Calculated properties

We ran RPBE//rev-vdW-DF2 on surface decomposition of TiCl₄* to TiCl₃* + Cl* on the Si termination of TiSi₂(111) in the C54 phase (remark: the reactant is unbound in this method, so this means little; the top lies below the separated reactants or products) and found that its activation energy (Ea) relative to the adsorbed reactant state is -0.05 eV.
When C in an interstitial site at the commensurate WSi₂(110)/TiN(111) interface, WSi₂ in its tetragonal form and TiN with N termination (Γ = 1/0.71 atoms/nm², 4:9 interface supercell, twisted by 0.2°, TiN lattice strained 1.2% and 0.4%) is calculated with r2SCAN (remark: not checked against measurements; an idealized interface, with no sites tried inside the TiN), the ground-state-site segregation energy from an interstitial site in bulk WSi₂ (negative if energetically favourable) is -4.00 eV.
When the H-transfer step from adsorbed CH₂CC(O)CHCCC to the Ir(211) surface, CH₂CC(O)CHCCC* → CHCC(O)CHCCC* + H* is calculated with r²SCAN+rVV10//rev-vdW-DF2 (remark: not checked against measurements), the reaction energy E_rxn, non-interacting separate adsorbates is -0.27 eV.
We ran PBEsol on r²SCAN+rVV10 geometries on a free-standing (100) slab of polar orthorhombic (Pca21) HfO₂ with 6 cation layers (polar axis: c, supercell: 1×2 (51 Å²), surfaces: bare, defects per supercell: 2 La_Hf + 1 V_O, dopant position: outermost cation layer) (remark: not checked against measurements; the doped film is only metastable) and found that its La dopant formation energy with hexagonal La₂O₃ as source and monoclinic HfO₂ as sink is -0.530 eV per La and its change in the vacuum level difference across the slab relative to the undoped slab (surface closer to the dopants minus surface farther away) is -2.02 eV.
When a neutral Zn atom on Ga's site in H:GaP(001)-2×2 (1.18 nm² periodic cell with one H atom on every dimer) is calculated with rev-vdW-DF2//r²SCAN+rVV10 (remark: r2SCAN+rVV10 missed its lab check), the segregation energy from the tenth atomic layer to the second atomic layer (negative if favourable) is -0.17 eV, the segregation energy from the tenth atomic layer to the fourth atomic layer (negative if favourable) is -0.17 eV, the segregation energy from the tenth atomic layer to the sixth atomic layer (negative if favourable) is 0.01 eV and the segregation energy from the tenth atomic layer to the eighth atomic layer (negative if favourable) is -0.02 eV.
We ran r2SCAN on an O atom (bonded to 2 Ga and 1 Zn; 3.42 Å from the defect) at interstitial H (charge -1; as a hydroxyl; nearest metals Ga at 2.3 Å, Zn at 2.6 Å, In at 2.8 Å, In at 2.8 Å and Zn at 2.9 Å) in low-density non-crystalline InGaZnO₄ (mass density 5.53 g/cm³) (remark: such values missed their lab check; a learned potential made the glass; it may ionize in a larger cell; metals trap two of the electrons, and in HSE06 such forms are almost never as stable as charge +1; includes a lasting rearrangement of the glass; the sign means little, as η is near 1) and found that its ¹⁷O NMR quadrupolar coupling parameter C_Q is 2.66 MHz and its asymmetry parameter η of the electric field gradient tensor is 0.94.
We ran HSE06 on m-ZrO₂ (P21/c) with Ce on 12.5% of cation sites, dopants filling adjacent cation planes in turn normal to the polar-phase b axis (unstrained Zr₂₈Ce₄O₆₄ supercell) and found that its orientationally averaged static dielectric constant, clamped cell is 21.5, its smallest principal value of εr^S (static) is 19.3, its intermediate principal value of the clamped static dielectric tensor is 21.5 and its largest principal static relative permittivity ε^S is 23.8.
We ran optB86b-vdW on monolayer H-MoTe2 on a polar monolayer of α-In2Se3-type Ga2S3 (1×1 on 1×1 cells, the polar layer strained to fit, the polar layer's dipole away from H-MoTe2, which lies on its sixfold side) (remark: not checked against measurements) and found that its interlayer adhesion energy is 23.96 meV Å⁻², its distance from the top atomic plane of the lower layer to the bottom atomic plane of the upper layer is 3.210 Å and its electrostatic potential step ΔV (upper minus lower vacuum) is -1.235 V.